Within DFT-PBE, rutile TiO2 is found to have a compression modulus of 207 GPa. Experimentally, it has a bulk modulus of 206 GPa (rutile). rutile GeO2 [P4_2/mnm] (under biaxial strain of -1.2% in the (001) plane) was studied in HSE06@PBE, where its calculated min. direct gap equals 3.561 eV. Experiment gives unstrained GeO2 (rutile, P42/mnm) a band gap of 4.68 eV. Within DFT (LDA), VWN2 [R-3m] (at 20 GPa) (remark: doubtful) is found to have a near-Fermi-level density of states (DOS, window half-width ≈ 0.2 eV) of 0.721 states/eV per atom and a Fermi-surface average of vF of 3.836 10⁵ m/s. Within DFT-r2SCAN, InAlO3 [Pm-3m] (at 8 GPa) is found to have a near-Fermi-level density of states (DOS, window half-width ≈ 0.2 eV) of 0.143 states/eV per atom. BaZnGeSb2 [P-6m2] was studied in DFT-PBEsol, where its enthalpy of formation equals -0.27 eV/atom. fcc Ta was studied in WC+SOC, where its near-Fermi-level density of states (DOS, window half-width ≈ 0.2 eV) equals 1.347 states/eV per atom and its Fermi-surface average of vF equals 5.117 10⁵ m/s. Within DFT-PBEsol, In2AlN3 [I-4m2] is found to have an enthalpy of formation of -0.43 eV/atom. Within MACE-MPA-0 (machine-learned potential), intermetallic Ni3Ag2CuSn2 [Pmm2] (remark: doubtful: it relaxed to a cell whose proportions differ from the given one's by over 8%; without LO-TO splitting) is found to have a top zone-centre optical mode of 198 cm⁻¹. Within PBE+D3, Bi6TeSe5 [P3m1] is found to have a cell volume per atom of 30.8 Å3/atom. Within DFT-PBEsol, ordered K0.6Na0.4Cl [Immm] (uniaxial [010] strain of +1%) is found to have a cell volume per atom of 27.0 Å3/atom. Within DFT-PBE, a nanosheet of lutetium niobium selenide (LuNbSe4) (uniaxial strain of +1.5% in the sheet plane, transverse to the shortest primitive vector) is found to have a calculated bandgap of 0.00 eV. WZ InAs (under biaxial strain of -3% in the (0001) plane) was studied in PET-OMAD-S (machine-learned potential), where its frequency of the lowest Γ-point optical mode (negative values denote imaginary frequencies) equals 36.65 cm⁻¹.